DFT results

DFT (r2SCAN) predicts that ilmenite-type CuVO3 (R-3) has an electrons' distance to the next band at their edge of 0.20 eV, a holes' least distance to the next band, among the states near their edge of 0.00 eV, a hole mass in the lightest direction of 4.25 mₑ, a hole mass in the heaviest direction of 4.88 mₑ, a distance from the holes' edge to the other spin's of 0.00 eV and a holes' distance to the next band at their edge of 0.02 eV.